Calculated properties

1. Ta2Mn (space group I4/mmm): PET-OMat-S (machine-learned potential) (remark: without LO-TO splitting) highest phonon wavenumber at q = 0 (without LO–TO splitting) 250 1/cm
2. Al2Se2ClBr (space group Cm), lattice fixed to that of Al2Te2ClBr: PBEsol+D3(BJ)-ATM lowest zone-center optical phonon frequency (negative if imaginary) 38.02 1/cm
3. ZnSiN2 (space group I-42d), +2% biaxial strain in the (110) plane, other dimensions held: PET-OMat-S (machine-learned potential) strain energy per atom 11.59 meV atom⁻¹, average in-plane stress (tensile positive) 8.435 GPa
4. CoMo3 (space group Immm): r2SCAN lowest zone-center optical phonon frequency (negative if imaginary) 155.8 1/cm